First-principles data

Sc2Ti2SiGe in Imma by MS-PBEl (remark: doubtful: it includes the strain energy of another functional's geometry) => E_mix (ref. ScTiSi and ScTiGe, both P4/nmm) 0.108 meV atom⁻¹